DFT results

- bare CoSi2(111), ending in a Si-Co-Si trilayer, surface Co atom (bonded to 7 Si, and to Cl of the adsorbate; 0.5 Å below the adsorbate-free surface's top heavy atom) beside reacted GeCl4 (split into Cl3Ge (on Co and Si) and Cl (on Co and Si)), coverage 0.91 per nm²: r2SCAN ΔSCF on r2SCAN+rVV10 geometries (remark: its lab check passed, but had no case like this; other products may be lower) ΔBE(Co 2p3/2) vs. the substrate peak -0.23 eV, ΔBE_initial(Co 2p3/2) vs. substrate peak -0.04 eV, core-hole screening contribution to the Co 2p3/2 BE shift relative to the substrate signal -0.19 eV
- adsorbate-free Co(0001), surface Co atom (bonded to 9 Co, and to Cl of the adsorbate; 0.1 Å above the adsorbate-free surface's top heavy atom; one of 6 alike) beside reacted BCl3 (split into BCl (on Co) and 2 × Cl (on Co)), coverage 1.19 per nm²: r2SCAN ΔSCF on r2SCAN+rVV10 geometries (remark: its lab check passed, but had no case like this; other products may be lower; about the mean of a spin-split line) ΔBE(Co 2p3/2) vs. the substrate peak -0.11 eV, ΔBE_initial(Co 2p3/2) vs. substrate peak -0.14 eV, core-hole screening contribution to the Co 2p3/2 BE shift relative to the substrate signal 0.03 eV
- Si(100)-(2×1), with one H on each dimer atom, Co atom (in C3CoNO4; bonded to 3 C and N) of reacted Co(CO)3(NO) (inserted into a surface Si-Si bond), coverage 0.85 per nm²: HSE06 ΔSCF on r2SCAN+rVV10 geometries (remark: not checked against measurements; other products may be lower; less sure, as electrons probably drifted into a level that the hole pulls down; less sure for a transition metal in a compound) shift in cobalt 2p3/2 binding energy from that of cobalt bonded to N and 3 C in Co(CO)3(NO) vapour -2.04 eV
- adsorbate-free Rh(111), Co atom (in C6H5CoO; bonded to 6 C, and to 2 Rh of the surface) of the adsorbed product of the step CoCp(CO)2 → Co(C5H5)(CO)* + CO*, coverage 1.01 per nm²: PBEsol ΔSCF on r2SCAN+rVV10 geometries (remark: not checked against measurements; the product may have lower forms; less sure for a transition metal in a compound) core-level Co 2p3/2 binding-energy shift (relative to Co bonded to 7 C in gaseous CoCp(CO)2, after adding the adsorbate-free surface's work function) -2.39 eV
- a-Al2O3 with OH coverage of 7.2 nm⁻², Co atom (bonded to 7 C) of intact adsorbed CoCp(CO)2, coverage 0.90 per nm²: PBEsol ΔSCF on r2SCAN+rVV10 geometries (remark: not checked against measurements; one small patch, and a learned potential made the glass; the surface is metastable, as it has a lower form; less sure for a transition metal in a compound) core-level Co 2p3/2 binding-energy shift (relative to Co bonded to 7 C in gaseous CoCp(CO)2) 0.07 eV
- clean C54-TiSi2(001), Co atom (in C5H5Co; bonded to 5 C, and to 2 Si and 2 Ti of the surface) of reacted CoCp(CO)2 (split into C5H5Co (on Si and Ti), CO (on Ti) and CO (on Si and Ti)), coverage 0.64 per nm²: RPBE ΔSCF on r2SCAN+rVV10 geometries (remark: not checked against measurements; the thin slab distorts; the surface is metastable, as it has a lower form; other products may be lower; less sure for a transition metal in a compound) core-level Co 2p3/2 binding-energy shift (relative to Co bonded to 7 C in gaseous CoCp(CO)2, after adding the adsorbate-free surface's work function) -4.10 eV
- adsorbate-free W(110), Co atom (in C6H5CoO; bonded to 6 C, and to 3 W of the surface) of reacted CoCp(CO)2 (split into C6H5CoO (on W) and CO (on W)), coverage 0.88 per nm²: r2SCAN ΔSCF on r2SCAN+rVV10 geometries (remark: not checked against measurements; other products may be lower; less sure for a transition metal in a compound) core-level Co 2p3/2 binding-energy shift (relative to Co bonded to 7 C in gaseous CoCp(CO)2, after adding the adsorbate-free surface's work function) -2.70 eV, initial-state part of the Co 2p3/2 shift (relative to Co bonded to 7 C in gaseous CoCp(CO)2, after adding the adsorbate-free surface's work function) 0.62 eV, final-state (screening) part of the Co 2p3/2 shift (relative to Co bonded to 7 C in gaseous CoCp(CO)2, after adding the adsorbate-free surface's work function) -3.32 eV
- 0.25 ML O(hcp)/Ru(0001)-(2×2), Co atom (bonded to 7 C, and to 2 Ru of the surface) of intact adsorbed CoCp(CO)2, coverage 0.99 per nm²: RPBE ΔSCF on r2SCAN+rVV10 geometries (remark: not checked against measurements; less sure for a transition metal in a compound) core-level Co 2p3/2 binding-energy shift (relative to Co bonded to 7 C in gaseous CoCp(CO)2, after adding the adsorbate-free surface's work function) -2.13 eV
- adsorbate-free Ir(111), Co atom (bonded to 5 C, and to 3 Ir of the surface) of intact adsorbed CoCp2, coverage 0.98 per nm²: RPBE ΔSCF on r2SCAN+rVV10 geometries (remark: not checked against measurements; partly dissociated, with a bond stretched by over 18%; less sure for a transition metal in a compound) core-level Co 2p3/2 binding-energy shift (relative to Co bonded to 7 C in gaseous CoCp(CO)2, after adding the adsorbate-free surface's work function) -2.42 eV